Simulation summary

When orthorhombic Cs₂Te₃ in Cmc2₁, #36 is calculated with LDA, the average volume per atom is 40.0 A^3/atom. We ran PBEsol on CsCl-type RuSi in Pm3̄m, #221 and found that its average volume per atom is 12.3 A^3/atom. When monoclinic Ta₆CN₅ in P2/m, #10 is calculated with PET-OMAD-S (machine-learned potential), the average volume per atom is 10.6 A^3/atom. We ran PBE on tetragonal InSc₂BN₄ in I4̄m2, #119 and found that its average volume per atom is 11.2 A^3/atom.